cubic Laves phase HfW2 was studied in PET-MAD-S 1.6 (machine-learned potential), where its GH equals 99.46 GPa, its E_Hill equals 249.9 GPa, its c11 equals 275.4 GPa, its c12 equals 118.8 GPa, its c44 equals 116.7 GPa and its Poisson's ratio (Voigt–Reuss–Hill average) equals 0.256.